DFT results

[HSE06] chalcopyrite InGaP2, In monovacancy (VIn): (3+/+) defect level above the top of the valence band = 0.47 eV, (3+/+) defect level below the bottom of the conduction band = 1.50 eV, (2-/3-) defect level above the top of the valence band = 1.19 eV, (2-/3-) defect level below the bottom of the conduction band = 0.78 eV
[r2SCAN+rVV10] SiP2S6 (No. 146): computed monolayer band gap = 2.20 eV, computed lowest single-layer direct bandgap = 2.23 eV
[r2SCAN] Zr3C (R-3m), (10-11) surface, ending in half a plane of Zr over Zr and C: E_surf = 1.90 J/m²
[r2SCAN] IrF4 (No. 43), (110) facet, terminated by a half layer of F over a half layer of F and F, from the bulk band edges: EA = 7.46 eV